| Formula | System | Functional | Remark | Cl-Al separation at the saddle point (bond formed in the reaction) [angstrom] | Ti-F separation at the saddle point (bond formed in the reaction) [angstrom] | Interatomic Ti-Cl distance in the activated complex (bond cleaved by the reaction) [angstrom] | Interatomic F-Al distance in the activated complex (bond cleaved by the reaction) [angstrom] | Lower bound on the imaginary-mode wavenumber of the transition state [1/cm] |
|---|---|---|---|---|---|---|---|---|
| fluorinated α-Al2O3(0001), θ(F) = 10.2 nm⁻² | ligand transfer F* + TiCl4 → Cl* + TiFCl3, which hands Cl to a top Al atom (originally bonded to 2 O and 2 F), 1.37 nm² cell | r2SCAN+rVV10 | the starting site has a lower form | 2.12 | 1.90 | 3.33 | 1.90 | 25 |